{"formula": "GaBP2", "sg": "P3m1", "case": "neutral B vacancy, 36-atom cell", "xc": "DFT (LDA)", "remark": "doubtful", "net spin magnetization integrated over the cell [μ_B]": 0.001, "largest atomic spin magnetic moment [μ_B]": 0.000}
{"formula": "AlBN2", "case": "(010)-oriented film, roughly 10 angstroms thick, using the ordered phase's crystallographic axes, outermost aluminum atoms replaced by indium", "xc": "DFT-PBE", "density of states N(E) averaged over approximately E_F ± 0.2 eV [states/eV per atom]": 0.224}
{"formula": "C54 TiSi2", "sg": "Fddd", "case": "(001) surface, 17.0 Å film", "xc": "DFT-PBEsol", "density of states N(E) averaged over approximately E_F ± 0.2 eV [states/eV per atom]": 0.478}
{"formula": "Hf4CN (010) surface", "sg": "Cmmm", "case": "15.2 Å thick film", "xc": "DFT-PBE", "density of states N(E) averaged over approximately E_F ± 0.2 eV [states/eV per atom]": 0.629}
{"formula": "MnCo2Au", "sg": "Pmm2", "case": "(110) surface, 8.6 Å film", "xc": "DFT-PBE", "magnetic moment [Bohr magnetons per atom]": 1.82}
{"formula": "TiMo", "case": "(010)-oriented film, ~9 Å thick ({110} of the parent cubic lattice), outermost Ti replaced by Nb", "xc": "DFT (LDA)", "WF [eV]": 4.93}
{"formula": "ordered TiSi0.5Ge0.5", "sg": "Pmmm", "case": "neutral Si vacancy, cell size N_atoms = 32", "xc": "DFT-PBE", "density of states N(E) averaged over approximately E_F ± 0.4 eV [states/eV per atom]": 0.743}
{"formula": "TaMo3S5Te3", "sg": "Pm", "case": "neutral Ta on the Te site (site 1 of 3), cell size N_atoms = 24", "xc": "DFT (LDA)", "remark": "doubtful: the average over energy may be far from the value at the Fermi level itself, and can even change the other way", "density of states N(E) averaged over approximately E_F ± 0.4 eV [states/eV per atom]": 0.334}
{"formula": "Rb2O6IBr", "sg": "R3m", "xc": "DFT-r2SCAN", "directional harmonic mean hole mass ⟨1/m_h*⟩⁻¹ [m_0]": 1.613, "Γ-point frequency of the computational cell's topmost phonon branch [cm-1]": 803.2, "alloy formation enthalpy from the R3m parent compounds RbO3Br and RbO3I [meV/atom]": 9.835}
{"formula": "niobium(III) nitride", "sg": "I41md", "case": "S substituting for N, 1-in-18 replacement", "xc": "DFT-PBE", "a-axis lattice constant [Å]": 2.934, "unit cell dimension c [Å]": 10.40, "average nearest-neighbor distance at the 6-coordinate dopant site [Å]": 2.361, "relative change in volume per atom [%]": 2.381}
{"formula": "RuIrSi2 (110) surface", "sg": "P4/mmm", "case": "19.0 Å thick film", "xc": "DFT-r2SCAN", "mean NN distance [Å]": 2.479, "vertical distance between the film's topmost and bottommost nuclei [Å]": 17.08, "minimum atomic pair distance r_min [Å]": 2.360}
{"formula": "orthorhombic magnesium silicon nitride (100) surface", "sg": "Pna21", "case": "5.3 Å thick film", "xc": "PBE0@PBE", "ionization potential [eV]": 6.12}
{"formula": "yttrium monoaluminate", "sg": "P3m1", "xc": "SCAN", "theoretical electronic band gap [eV]": 3.50}
{"formula": "TiVO4", "sg": "I-4m2", "case": "(100) surface, 3.8 Å film", "xc": "DFT-PBEsol", "magnetic moment [Bohr magnetons per atom]": 0.14}
{"formula": "zinc(II) fluoride", "case": "(001)-oriented film, ≈8 Å thick, Zn → Mg substitution at the outermost Zn sites", "xc": "DFT-PBEsol", "ionization potential [eV]": 7.05}
{"formula": "SnPbSi4C3Ge3", "sg": "Cm", "xc": "DFT-PBEsol", "volume [Å³ per atom]": 17.2}
{"formula": "Tl2Ga2Se3Te", "sg": "P3m1", "case": "Zn substituting for Tl (next to 3 Se and 1 Tl), 1-in-8 replacement", "xc": "PBE+D3(BJ)", "a-axis lattice constant [Å]": 3.929, "unit cell dimension c [Å]": 16.75, "average nearest-neighbor distance at the 4-coordinate dopant site [Å]": 2.526, "relative change in volume per atom [%]": -2.025}
{"formula": "HfTiC (11-20) surface", "sg": "R3m", "case": "7.9 Å thick film", "xc": "DFT-PBEsol", "WF [eV]": 3.17}
{"formula": "Ga3Al2AsSb4 (010) surface", "sg": "Cm", "case": "8.6 Å thick film", "xc": "SCAN", "electron affinity χ [eV]": 4.08}
{"formula": "TiCoNi2Al2 (010) surface", "sg": "Amm2", "case": "4.0 Å thick film", "xc": "DFT-r2SCAN", "mean NN distance [Å]": 2.275, "vertical distance between the film's topmost and bottommost nuclei [Å]": 2.774, "minimum atomic pair distance r_min [Å]": 2.157}
{"formula": "Cs2PdHgI3Cl3", "sg": "Fmm2", "xc": "SevenNet-0 (machine-learned potential)", "Γ-point frequency of the computational cell's topmost phonon branch [cm-1]": 292.7}
{"formula": "ordered AlAs0.25P0.75", "sg": "P-43m", "xc": "LAK", "volume [Å³ per atom]": 21.4}
{"formula": "Ga2AlAs3 (110) surface", "sg": "Cmc21", "case": "11.8 Å thick film", "xc": "DFT-r2SCAN", "ionization potential [eV]": 5.37}
{"formula": "NbWTe4", "case": "P substituting for Te (next to 1 Nb and 2 W) in a sheet, in-plane biaxial strain ε = +3%, substitution fraction 1/24", "xc": "DFT-PBE", "theoretical width of the largest electronic gap close to E_F [eV]": 0.476, "theoretical E_LUMO − E_HOMO [eV]": 0.000}
{"formula": "MgCd2In2SiO8", "sg": "Cm", "xc": "SevenNet-0 (machine-learned potential)", "remark": "doubtful: the cell and its end members may not have kept one structure", "alloy formation enthalpy from the Cm parent compounds Cd3In2SiO8 and Mg3In2SiO8 [meV/atom]": 5.307}
{"formula": "GaAlAsP (010) surface", "sg": "Cm", "case": "17.7 Å thick film", "xc": "DFT-PBEsol", "surface energy σ [J/m²]": 0.85}
{"formula": "2H-molybdenum(IV) telluride", "case": "isolated sheet, 3 layers thick", "xc": "DFT-PBE", "m_e* [m_0]": 0.54}
{"formula": "monoclinic HfO2", "sg": "P21/c", "case": "neutral O vacancy (4-fold site), 24-atom cell, Hf-rich", "xc": "r2SCAN+D3(BJ)", "remark": "doubtful: it includes the strain energy of another functional's geometry", "energy of formation [eV]": 1.10}
{"formula": "Cu3BiSe2O8Cl francisite", "case": "neutral Cu vacancy (site 1 of 2), cell size N_atoms = 30", "xc": "PBE+D3(BJ)", "average outward breathing displacement of the defect's nearest neighbours [Å]": 0.156, "largest displacement of a host atom [Å]": 0.822}
{"formula": "palladium", "case": "(311)-oriented film, ≈10 Å thick, Pd → Cu substitution at the outermost Pd sites", "xc": "DFT-PBEsol", "WF [eV]": 4.90}
{"formula": "ordered AlP0.5As0.5", "sg": "Cm", "xc": "DFT-r2SCAN", "volume [Å³ per atom]": 21.6}
{"formula": "Co2Al", "sg": "P-3m1", "case": "neutral Co vacancy (next to 8 Co), 36-atom simulation cell, Al-rich chemical potentials", "xc": "DFT-PBEsol", "energy of formation [eV]": 1.34}